ClF$_{3}$ [Imm2]
functional: r2SCAN+rVV10
formation energy: -0.69 eV per atom

ReO$_{2}$Cl$_{2}$ [I4/mmm]
functional: r2SCAN+rVV10
shear modulus: 43 GPa
Young's modulus: 105 GPa